Zn diffusion along the coincidence interface of Ru(0001) with O-terminated α-quartz SiO2(0001), matched at 13:4 surface cells, rotated by 13.9°, SiO2 strained by -0.9% and -0.9% by RPBE (remark: the same calculation in r2SCAN missed its lab check; an idealized interface; metastable, as the host can rebuild around the defect) → energy difference between the Zn interstitial or interstitialcy and the most stable state of Zn there 0.27 eV
surface decomposition of AlH2(CH3)* to AlH(CH3)* + H* on the Al termination of Ni2Al3(10-11) by RPBE//rev-vdW-DF2 (remark: this method puts whole depositions too far uphill) → reaction energy with each species adsorbed separately -0.10 eV
α-quartz SiO2 (10-10) slab, vicinal silanol coverage 7.6 nm⁻², etch step (*O)2Si(OH)2 + H2O(g) → (*O)Si(OH)3 + *OH (H2O breaking the Si-O back bond, with a neighbouring group of the surface as the proton's relay; once the site has reacted with 1 H2O), 1.31 nm² cell by transition-state theory on HSE06-D3(BJ)//r2SCAN+rVV10 (remark: r2SCAN+rVV10 missed its lab check on barriers; a higher saddle may lie on the way) → log10 of the rate of passage through the TS in s⁻¹ per free site from the gas-phase reactant at 1 Torr and 25 °C -17.5, log10 of the rate of passage through the TS in s⁻¹ per free site from the gas-phase reactant at 1 Torr and 250 °C -9.7, log10 of the rate of passage through the TS in s⁻¹ per free site from the gas-phase reactant at 1 Torr and 600 °C -5.4, base-10 logarithm of the first-order rate constant in s⁻¹ for reaction of the adsorbed reactant at 25 °C -16.9, base-10 logarithm of the first-order rate constant in s⁻¹ for reaction of the adsorbed reactant at 250 °C -4.8, base-10 logarithm of the first-order rate constant in s⁻¹ for reaction of the adsorbed reactant at 600 °C 1.7
rearranged form of bare monoclinic HfO2(001), then modified (O replaced by 2 F: 11.4 per nm²), recoil ejection of HfF4 from the surface, kick along the outward normal to the group HfF4 as a whole with ligands that it shared with its neighbours, which has 2 Hf-O, 1 Hf-F and 4 F-Hf bonds to the surface and whose Hf lies 1.22 Å below the highest atom, 1.06 nm² cell at 0 K, one trajectory after a recoil of 19.1 eV by r2SCAN molecular dynamics (remark: may be off, as the trajectory didn't conserve energy well) → displacement of the most displaced slab atom as the departing HfF4 clears the surface 4.91 Å
the reaction SiClI* → SiI* + Cl* on Si/Ti-terminated C54-TiSi2(131) (axes a < b < c) by optB88-vdW//rev-vdW-DF2 (remark: not checked against measurements) → reaction energy with each species adsorbed separately -0.58 eV
the reaction HCOOH* → HCOO* + H* on Ru(10-15) precovered with 1.8 acac per nm², 1.69 nm² cell, acac: acetylacetonate by rev-vdW-DF2 (remark: the barrier may be far too high, as the path may not begin at the reactant's lowest pose) → breaking O-H bond distance at the TS 1.33 Å, modulus of the imaginary harmonic frequency of the transition structure on a rigid slab 1082 cm⁻¹, q_ads(TS), net Bader charge -0.39 e, ΔZPE‡ (forward) -0.19 eV
Mo(C2H5)Cl4···Al(C2H5)2Cl product complex formed by gas-phase ligand exchange between MoCl5 and Al(C2H5)3, doublet by PBE0-D3(BJ)//ωB97X-D3(BJ) (remark: not checked against measurements) → enthalpy change from the free reactants at 298 K -189.0 kJ mol⁻¹
1,3-C6H8 on CH2CHCHCH2-precovered Mo(110) (1.8 nm⁻²), 1.12 nm² cell, chd: 1,3-cyclohexadiene by rev-vdW-DF2 (remark: the layer has a lower arrangement that the search missed) → net Bader charge of the adsorbate -1.09 e, adsorbate-induced work function change -0.32 eV, maximum harmonic vibrational wavenumber of the adsorbate 3045 cm⁻¹
gaseous Si(CH2Ph)F3, name: (benzyl)trifluorosilane by binary-encounter-Bethe (BEB) theory on G0W0 levels//ωB97X-D3(BJ) (remark: not checked against measurements) → Maxwellian electron-impact ionization rate coefficient at T_e = 2 eV 4.8e-16 m³/s, Maxwellian electron-impact ionization rate coefficient at T_e = 3 eV 3.7e-15 m³/s, Maxwellian electron-impact ionization rate coefficient at T_e = 5 eV 2.4e-14 m³/s, Maxwellian electron-impact ionization rate coefficient at T_e = 10 eV 1.3e-13 m³/s
gas-phase ligand exchange MoO2(acac)2 + BCl3 → MoO2(acac)Cl + BCl2OC(CH3)(CHC(CH3)(O)), acac: acetylacetonate by transition-state theory with Eckart tunneling on ωB97M-V//ωB97X-D3(BJ) (remark: not checked against measurements; part of the path wasn't followed, so the barrier may be higher) → log10(k_∞/cm³ molecule⁻¹ s⁻¹) at 100 °C -18.8, log10(k_∞/cm³ molecule⁻¹ s⁻¹) at 200 °C -18.1, log10(k_∞/cm³ molecule⁻¹ s⁻¹) at 300 °C -17.7, log10(k_∞/cm³ molecule⁻¹ s⁻¹) at 400 °C -17.3
C on Ga's site with added H near the interface of Si3N4 on the polar faces of GaN, 0.5 Å into the GaN from interface 1, the Ga face, (0001), of GaN against Si3N4 by TASK (remark: one site in one model; shallow levels aren't counted; includes a wider rearrangement of the stack) → stable defect charge at E_F − E_V = 0, with E_V that of GaN 2 e, favored charge state under n-type-limit conditions, E_F = E_C of GaN -1 e
amorphous-phase SnO2, reaction Sn-O + NH3 → Sn-NH2 + H-O of one molecule with one Sn-O bond, at one 2.07 Å bond picked as typical, with the attacked Sn bonded to 5 O, and the leaving O to 3 Sn at angles of 113° and 128° to the bond, in the product by r2SCAN+rVV10 (remark: a learned potential made the glass; other bonds change too; the attacked bond doesn't fully break) → Sn–O distance (attacked atom to leaving atom) 2.00 Å, Sn–N distance (attacked atom to the molecule's N) 2.25 Å, distance d(N–H) between the molecule's N and the H being transferred 2.40 Å, O···H distance (leaving atom to transferred atom) 1.02 Å